DFT results

r2SCAN molecular dynamics gives the recoil ejection of SiF from the surface of Si(111), with one Cl on each top Si atom, then modified (Cl replaced by F: 0.9 per nm²) (kick along the outward normal to the group SiF as a whole, which has 3 Si-Si bonds to the surface and whose Si lies 2.07 Å below the highest atom, 1.15 nm² cell at 0 K, one trajectory after a recoil of 7.732 eV) a kinetic energy of the SiF along the normal (at 9.38 fs) of 6.82 eV, a kinetic energy of the SiF along the normal (at 19.89 fs) of 4.71 eV, a kinetic energy of the SiF along the normal (at 33.26 fs) of 2.71 eV, a kinetic energy of the SiF along the normal (at 49.62 fs) of 1.96 eV, a kinetic energy of the SiF along the normal (at 67.88 fs) of 1.57 eV and a kinetic energy of the SiF along the normal (at 90.71 fs) of 1.20 eV.